Calculated properties

a-SiCN:H (39 at.% H, Si₃₆N₂₂C₂₈H₅₄), reaction Si-C + HF → Si-F + H-C of one molecule with one Si-C bond, at one 1.85 Å bond picked as typical, with the attacked Si bonded to 1 H, 1 N and 2 C, and the leaving C to 1 H and 3 Si at angles of 106°, 110° and 116° to the bond, with the molecule beside it, before it reacts / r2SCAN+rVV10 (remark: the glass is a bond-switching model) / Si(attacked)–C(leaving) distance: 1.85 Å / distance from the molecule-derived F to the attacked Si site: 4.80 Å / distance between the attacking molecule's fluorine and the transferring hydrogen: 0.99 Å / r(leaving C···transferred H): 6.22 Å
C-type Sc₂O₃, H–F complex (Hᵢ–F_O), ground-state configuration in each charge state / r²SCAN (remark: the pair may not be bound; not checked against measurements) / ε(2+/0) − Ev: 2.67 eV / pressure coefficient of ε(+2/0) − EV: -1 meV/GPa / d[EC − ε(+2/0)]/dP: 9 meV/GPa
amorphous SiOₓ with x = 1.75 (modelled as Si40O70), one H2 molecule, at one cell's lowest site, centred 3.04 Å from the nearest atom of the undisturbed glass, closest contact H to O 2.78 Å / rev-vdW-DF2 on r2SCAN+rVV10 geometries (remark: not checked against measurements; the glass is a bond-switching model) / E_sol (vs. free gas, < 0 if bound): -0.13 eV
Si-terminated tetragonal MoSi₂(112) surface with one Si atom at 4.4 Å depth replaced by Pt / BEEF-vdW on rescaled rev-vdW-DF2 geometries (remark: the same calculation in rev-vdW-DF2 missed its lab check on pure metals) / substitutional formation energy E_form (Pt supplied by solid platinum, Si removed to solid silicon): 2.26 eV
alpha-Ti, vacancy–Re complex (V_Ti–Re_Ti), in the most stable geometry along its diffusion pathway / r²SCAN (remark: a rival form or path lies close; the same calculation in PBEsol missed its lab check) / relaxation volume: -11.8 Å³
initially clean bixbyite In₂O₃(111) after adsorption of 0.6 HBr/nm², reaction HBr(g) → HBr(surface, split or whole), A = 1.78 nm² per surface cell / r2SCAN+rVV10 (remark: not checked against measurements) / average ΔE of reaction over the coverage range from zero to the present coverage: -3.05 eV
dysprosium-doped tetragonal ZrO₂ (space group P42/nmc) with Dy on 18.8% of its cation sites and compensating vacancies on 4.69% of its O sites, σ = 0, single SQS configuration, Zr₂₆Dy₆O₆₁ / r2SCAN+rVV10 (remark: not checked against measurements; nearer to cubic than to tetragonal) / shortest pseudocubic lattice parameter: 5.144 Å / intermediate pseudocubic lattice parameter: 5.149 Å / longest pseudocubic lattice parameter: 5.151 Å
bare a-Al₂O₃, top Al atom (originally bonded to 3 O) carrying 3 Me2amd (the surface has 3 H on its O atoms; Me2amd = N,N'-dimethylacetamidinate), A = 1.11 nm² per surface cell / r2SCAN+rVV10 (remark: a state may be metastable; crowded by its periodic images; one patch of a glass that a learned potential made) / Bader charge q of the aluminum atom: 2.56 e / total Bader charge on the ligands: -2.53 e / outward shift of the Al atom: 1.96 Å / smallest bond length linking the aluminum atom to the surface: 1.92 Å / number of surface atoms still bonded to the Al atom: 1
(010) surface of NiSi (indexed in Pnma with b as the shortest axis), initially clean, following adsorption of 10.6 bromine atoms per nm², removal of one surface atom as Ni(g), A = 1.13 nm² per surface cell / RPBE//r2SCAN+rVV10 (remark: not checked against measurements; a rebuilt layer, which a real surface needn't reach; an upper bound; the starting surface has a lower form) / removal energy at the easiest site found, with any ligands taken from the surface: 4.72 eV
clean Ru(0001) surface, reaction [C4H9S]* + Hf(NEtMe)4 → NEtMe* + [C4H9S]Hf(NEtMe)3 (Hf(NEtMe)4 = tetrakis(ethylmethylamido)hafnium) at a full inhibitor layer of butanethiol (bound by BuSH → C4H9S* + ½ H2; 5.7 per nm²), 1.57 nm² slab cell, gas phase at 10 Pa / transition-state theory on rev-vdW-DF2//r2SCAN+rVV10 (remark: not checked against measurements; a surface atom is drawn up, over an unknown barrier; an inhibitor lifts off the surface, over an unknown barrier; from a constrained structure, not a true saddle; the final products' energy is unknown; with estimated vibrations) / common logarithm of the net per-site reaction rate in s⁻¹ at 150 °C, competition from other reactions ignored: -95.4 / common logarithm of the net per-site reaction rate in s⁻¹ at 250 °C, competition from other reactions ignored: -78.5 / common logarithm of the net per-site reaction rate in s⁻¹ at 350 °C, competition from other reactions ignored: -67.0
the gas-phase reaction Ru(EtCp)(dmpd) + SiH(NH2)3 → RuH(dmpd) + Si(NH2)3(cyclo[C(CH2CH3)CHCHCHCH]), second reactant: a molecular model of a hydride on nitride; surface modeled: silicon nitride; dmpd: 2,4-dimethylpentadienyl / transition-state theory with Eckart tunneling on ωB97M-V//ωB97X-D3(BJ) (remark: not checked against measurements; in ωB97M-V at 300 °C it's limited by the products' separation, so only an upper bound; another of the model's groups binds in the highest saddle, which may lie too low) / log10 of the per-collision reaction probability at 100 °C in the high-pressure limit: -40.0 / log10 of the per-collision reaction probability at 200 °C in the high-pressure limit: -31.2 / log10 of the per-collision reaction probability at 300 °C in the high-pressure limit: -25.5 / log10 of the per-collision reaction probability at 400 °C in the high-pressure limit: -22.1
monolayer PtSe2 on a polar monolayer of α-In2Se3-type Ga2S3, 1×1 on 1×1 cells, the polar layer strained to fit, as the polar layer's dipole switches from away from PtSe2 to toward it / HSE06-D3(BJ) on r2SCAN+rVV10 geometries (remark: not checked against measurements) / energy change ΔE: 1.79 meV/Å² / ESP step change (top-side vacuum minus bottom-side vacuum): 3.070 V
amorphous HfO2 between TaN(001) electrodes with 4.8 more O per nm², Ta atom (bonded to 6 N at 2.16 to 2.37 Å and 2 Ta at 2.75 to 2.78 Å; 4.3 Å into the electrode from the electrode's outer plane) in a stack / LAK ΔSCF on r2SCAN geometries (remark: atoms' shifts narrowly missed their lab check; one small model of the interface; the stack has a lower, rebuilt form) / Ta 4f chemical shift with respect to TaF₅ vapour (solid's binding energy from the Fermi level, vapour's from the vacuum level): -11.81 eV / Ta 4f chemical shift from the mean binding energy in the electrode interior: -0.03 eV
gas-phase electron-impact dissociative ionization e + Al(SH)₂ → Al(SH)⁺ + SH + 2e / r2SCAN-D4//ωB97X-D3(BJ) (remark: not checked against measurements) / thermochemical threshold at 0 K: 10.89 eV
hydrogen substituting for oxygen (H_O) in a-InGaZnO₄ at a low density of 5.53 g/cm³, charge state +1, H bonded to Ga (1.63 Å) and Zn (1.76 Å), closest O 2.48 Å away from H / r²SCAN (remark: a learned potential made the glass; this method's wavenumbers just missed their lab check) / maximum harmonic vibrational wavenumber of H: 1720 1/cm / net Bader charge of H: -0.45 e
gaseous WH2Cl4, name: tetrachlorodihydridotungsten / ωB97M-V//ωB97X-D3(BJ) / energy change on relaxation and rearrangement of the cation after vertical ionization: -2.64 eV / ΔE_relax (anion, neutral geometry → anion geometry): -0.39 eV
the gas-phase dissociative electron attachment e⁻ + SnOBr2 → SnOBr + Br⁻ / r2SCAN-D4//ωB97X-D3(BJ) (remark: not checked against measurements) / thermochemical threshold at 0 K: -0.92 eV
hydrogen-terminated silicon (100)-(2×1) with one hydrogen atom at each end of every dimer, band of the antisymmetric C-H stretch of CH2 bonded to two C (mixed with the antisymmetric C-H stretch of CH2 bonded to C and Si; one mode per cell) at the reacting site after the step Si-H* + Si(nPr)(OMe)3 → Si-Si(nPr)(OMe)2* + MeOH, A_cell = 1.2 nm² / r2SCAN+rVV10 (remark: the product may have lower forms) / bond length averaged over the stretching bonds: 1.096 Å / Cartesian IFC between the bonded atoms in the bond direction: 28.8 eV/Å² / band composition (share of the assigned motion): 55 %
Nb at the Σ11 (113)[1-10] symmetric tilt grain boundary in bcc Mo, substituting on the most compressed Mo site, one solute atom per 0.99 nm² / r²SCAN (remark: this method missed its lab check) / segregation energy relative to a substitutional site in bulk Mo (negative = favorable segregation): 0.42 eV
Co (P63/mmc), H migration by the interstitial mechanism, ferromagnetic, at the highest saddle for diffusion in three dimensions, H next to 3 Co / RPBE / energy ħω of the lower of the two H modes transverse to the diffusion path (frozen lattice): 201 meV / higher vibrational energy ħω of H perpendicular to the migration path (host atoms fixed): 201 meV
rutile TiO2 with 3 Ga for Ti and 3 Ta for Ti in 8 formula units, one quasi-random cell, stress-free, space group Imm2, the ideal rutile cell's axes a ≤ b / DFT-LDA (remark: the same calculation in r2SCAN+rVV10 missed its lab check; undoped rutile TiO2 comes out much too soft) / soft-mode wavenumber along a: 65 1/cm / ω_soft (E ∥ b): 65 1/cm / soft-mode frequency along the c axis: 295 1/cm / relative weight of the soft mode in the phonon part of the permittivity (E ∥ a): 0.14 / soft-mode share of the b-axis lattice permittivity: 0.14 / relative weight of the soft mode in the phonon part of the permittivity (E ∥ c): 0.82
gaseous AlBr3(thf), name: tribromo(tetrahydrofuran)aluminium / ωB97M-V//ωB97X-D3(BJ) / Al 3s component of the MO hosting the attached electron after dissociation of the anion: 36 % / Br 4p component of the MO hosting the attached electron after dissociation of the anion: 29 % / Al 3p component of the MO hosting the attached electron after dissociation of the anion: 26 % / excess-electron orbital weight outside the occupied shells of the isolated atoms (dissociated anion): 8 % / square root of the mean-square radius of the fragmented anion's excess-electron orbital: 2.2 Å
α-quartz SiO₂, Si-site Pb, charge +1, spin 1/2, about C1 symmetry, nucleus: O with 2 Si at 1.59 to 1.64 Å, 2.54 Å from the atom with the most spin / HSE (remark: HSE06, which gave the structure, may spread the hole too far) / ¹⁷O A_iso: -8.96 MHz / ¹⁷O axial hyperfine parameter b with A∥ = a + 2b: -11.9 MHz / ¹⁷O quadrupole coupling constant: -4.80 MHz / ηQ: 0.32 / Voronoi atomic spin population ρ: 0.064 electrons / s-orbital spin population in the atom's PAW sphere: 0.002 electrons
clean NiAl(110), Si atom (in SiH3; bonded to 3 H, and to 2 Ni of the surface) of reacted SiH3Cl (split into SiH3 (on Ni) and Cl (on Al and Ni)), at a coverage of 1.08/nm² / r2SCAN ΔSCF on r2SCAN+rVV10 geometries (remark: not checked against measurements; other products may be lower) / Si 2p3/2 core-electron binding energy shift (ΔCEBE) relative to Si attached to 3 H and Cl in an isolated SiH₃Cl molecule, once the adsorbate-free surface's work function is added: -3.55 eV / initial-state part of the Si 2p3/2 shift (relative to Si bonded to 3 H and Cl in gaseous SiH3Cl, after adding the adsorbate-free surface's work function): -0.15 eV / final-state (screening) part of the Si 2p3/2 shift (relative to Si bonded to 3 H and Cl in gaseous SiH3Cl, after adding the adsorbate-free surface's work function): -3.40 eV